{"compound": "Pb5S2Se3", "space_group": "C2/m", "system": "In substituting for Pb (next to 6 Se), 1 in 15", "method": "M05-2X", "remark": "doubtful", "total magnetization of the cell [Bohr magnetons]": 0.500, "maximum site-projected spin moment [Bohr magnetons]": 0.154}
{"compound": "cubic Co1 Fe15", "space_group": "Pm-3m", "method": "PBEsol+DMFT", "largest persistent d-electron local moment in the paramagnet [Bohr magnetons]": 2.020, "maximum instantaneous local moment of a d shell [Bohr magnetons]": 2.469}
{"compound": "Nb1 O8 Ti1 W2", "system": "(010)-oriented film, thickness ≈ 10 Å, indices referred to the ordered cell, Se substituted for the outermost O", "method": "optPBE-vdW", "density of states within about 0.2 eV of the Fermi energy [states/eV per atom]": 0.516}
{"compound": "monoclinic In1 O4 Ta1", "space_group": "C2", "method": "r2SCAN", "me* [m0]": 1.39}